First-principles data

Task: estimate the r²SCAN result for an N vacancy near the interface of Si4O5N2 on Si(001) (1.7 Å into the amorphous Si4O5N2 from interface 1, at a site bonded to 3 Si, Fermi level at the VBM of Si, against N2 molecules) (remark: one site in one model; a lower state of another sort isn't counted; not checked against measurements).
Answer: formation energy (charge 0) 4.91 eV

Q: What does PBEsol give for vacancy-assisted diffusion of substitutional Ge on Ga sites in wurtzite gallium nitride (space group P63mc) (path: the lowest for long-range travel within one plane, charge -2) (remark: a rival form or path lies close; not checked against measurements)?
A: The lowest principal value of the saddle's elastic dipole less the ground state's orientation average (positive if it expands the crystal) is -12.4 eV, the middle principal value of the saddle's elastic dipole less the ground state's orientation average (positive if it expands the crystal) is -5.7 eV and the highest principal value of the saddle's elastic dipole less the ground state's orientation average (positive if it expands the crystal) is 4.3 eV.

Task: estimate the PBEsol result for a free-standing 0.46 nm diameter [110] nanowire of Co (space group Fm-3m) (4 atoms per repeat) (remark: this method missed its lab check on elements' work functions).
Answer: work function 4.37 eV

Task: estimate the ωB97M-V//r2SCAN+rVV10 result for the reaction [C4H12NSi]* + Mo(PhEt)2 → [C4H12NSi]Mo(PhEt)* + PhEt (Mo(PhEt)2 = bis(ethylbenzene)molybdenum) at a full inhibitor layer of bis(dimethylamino)dimethylsilane (bound by SiMe2(NMe2)2 + H* → SiC4H12N* + C2H7N; 2.1 per nm²), less one molecule per cell, on a-SiO2 slab with 4.1 surface OH per nm² (surface cell area 1.45 nm²) (remark: not checked against measurements; one patch of a glass that a learned potential made; the reference layer relaxed to a lower form; the slab has a lower form).
Answer: reaction energy (from the separated reactants to the adsorbed products) 0.95 eV and reaction energy (from the separated reactants to the separated products) 1.60 eV

Q: What does HSE06 on r2SCAN geometries give for an O atom (bonded to 1 In and 2 Ga; 3.53 Å from the defect) at interstitial H (charge +1; as a hydroxyl; nearest metals Ga at 2.4 Å, Zn at 2.7 Å, In at 2.7 Å, Ga at 2.8 Å and In at 3.0 Å) in amorphous InGaZnO_x (In/Ga/Zn molar ratio 1/2/1) (remark: such values missed their lab check; a learned potential made the glass)?
A: The quadrupole coupling C_Q of ¹⁷O is 5.79 MHz.

Q: What does PBEsol ΔSCF on r2SCAN+rVV10 geometries give for an F atom (bonded to Br; accepting 2 H bonds from O; one of 3 alike) of intact adsorbed BrF3 on (0001)-oriented α-Al2O3 with its surface hydroxylated to 15.3 bridging OH per nm² (areal coverage of 0.73 per square nanometer) (remark: not checked against measurements; less sure, as electrons probably drifted into a level that the hole pulls down)?
A: The core-level F 1s binding-energy shift (relative to F bonded to Br in gaseous BrF3, 1.83 Å from its heavy neighbour) is -2.82 eV.

Task: estimate the RPBE result for adsorbed Ni cluster of size n = 3 on Mo(110) (most stable cluster geometry obtained, surface reaction not included) (remark: the same calculation in r2SCAN+rVV10 missed its lab check).
Answer: binding energy per atom against isolated adatoms (positive if bound) 0.15 eV, energy to detach one atom as an isolated adatom 0.25 eV, energy per atom relative to the bulk metal -0.11 eV and binding energy per atom against free atoms (positive if bound) 4.25 eV

Task: estimate the PBE0-D3(BJ) on r2SCAN+rVV10 geometries result for the reaction Si-C + HF → Si-F + H-C of one molecule with one Si-C bond in organosilicate glass (SiCOH) with CH2 as a quarter of its bridges (modelled as Si32C16O48H32) (at one 1.85 Å bond picked for a low transition state, with the attacked Si bonded to 2 O and 2 C, and the leaving C to 2 H and 2 Si at angles of 107°, 108° and 120° to the bond) (remark: the same calculation in r2SCAN+rVV10 missed its lab check on reaction energies; the glass is a bond-switching model).
Answer: reaction energy (from the free gas and the empty glass, negative if favourable) -1.44 eV

Q: What does r²SCAN give for the Cr interstitial in zincblende GeSi (ordered phase of the alloy, minimum-energy defect configuration at each q) (remark: not checked against measurements)?
A: The isotropic principal value of the elastic dipole (positive if it expands the crystal) (charge +1, Fermi level at the valence band top) is 5.7 eV.

Q: What does transition-state theory on r2SCAN+rVV10 give for the reaction O-H* + HfCl4 → O-HfCl3* + HCl at a full inhibitor layer of iodoethane (bound by EtI → C2H5* + I*; 1.7 per nm²), less one molecule per cell, on a-HfO2 slab with 6.7 surface OH per nm² (at a gas pressure of 10 Pa, in a 1.19 nm² simulation cell) (remark: not checked against measurements; one patch of a glass that a learned potential made; with estimated vibrations)?
A: The log10 of the rate constant of desorption of the gaseous product in s⁻¹ (250 °C) is 9.2 and the log10 of the reaction probability per collision (250 °C) is 0.0.

Task: estimate the LAK on r2SCAN geometries result for an O atom (bonded to 3 In and 1 Zn; 3.65 Å from the defect) at an O vacancy holding one H (charge +1; as H on metal; the missing O was bonded to 3 In and 1 Ga; nearest metals Ga at 2.0 Å, In at 2.3 Å, In at 2.4 Å, In at 2.5 Å and In at 2.9 Å) in amorphous InGaZnO_x (In/Ga/Zn molar ratio 3/1/1) (remark: such values missed their lab check; a learned potential made the glass).
Answer: quadrupole coupling C_Q of ¹⁷O 2.17 MHz

Task: estimate the HSE06-D3//r2SCAN+rVV10 result for GeH4 adsorbed on a clean amorphous InGaZnO4 surface (intact molecule, surface coverage 0.86 nm^-2) (remark: not checked against measurements; one small patch, and a learned potential made the glass).
Answer: adsorption energy (negative if bound) -0.66 eV

Task: estimate the r²SCAN result for Mo on Al's site in Al5Mo (space group R-3c) (the 12c Al site).
Answer: relaxation volume (192-site supercell) 0.8 Å³, distance from the defect atom to the nearest Al atom 2.63 Å and displacement of the Mo defect atom from the center of its site 0.08 Å

Q: What does optB88-vdW//rev-vdW-DF2 give for the reaction HiPr-amd* → iPr-amd* + H* on Ni/Si-terminated NiSi(111) (HiPr-amd: N,N'-diisopropylacetamidine, iPr-amd: N,N'-diisopropylacetamidinate) (remark: the same calculation in rev-vdW-DF2 missed its lab check)?
A: The activation barrier from the adsorbed reactant is 0.66 eV and the energy of the transition state relative to the gas-phase reactant is -1.75 eV.

Q: What does transition-state theory on ωB97M-V//r2SCAN+rVV10 give for the reaction Si-H* + SiMe3(NMe2) → Si-NMe2* + SiHMe3 (SiMe3(NMe2) = (dimethylamino)trimethylsilane) on NH2- and H-passivated Si(100)-(2×1) with one of each on every dimer and the NH2 groups lined up on a single side of the row (at a gas pressure of 10 Pa, in a 1.18 nm² simulation cell) (remark: r2SCAN+rVV10 missed its lab check on sticking probabilities; a higher saddle may lie on the way; an unconfirmed saddle; from a constrained structure, not a true saddle; with estimated vibrations)?
A: The log10 of the net rate per site in s⁻¹, ignoring competing reactions (150 °C) is -15.2, the log10 of the net rate per site in s⁻¹, ignoring competing reactions (250 °C) is -13.0, the log10 of the net rate per site in s⁻¹, ignoring competing reactions (350 °C) is -11.5 and the log10 of the net rate per site in s⁻¹, ignoring competing reactions (450 °C) is -10.4.

Q: What does rev-vdW-DF2 give for the reaction Ru(Me-amd)2(CO)2* → Ru(Me-amd)2(CO)* + CO* on Ru(0001) precovered with 12.6 Si per nm² (1.59 nm² cell, Me-amd: N,N'-dimethylacetamidinate) (remark: this method missed its lab check on clean surfaces' barriers; the layer has a lower arrangement that the search missed; the surface itself rearranges; the layer rearranges into a lower form than its reference; the search may have missed a lower arrangement of the layer; DFT didn't follow the whole path)?
A: The energy of the transition state relative to the gas-phase reactant is -0.42 eV.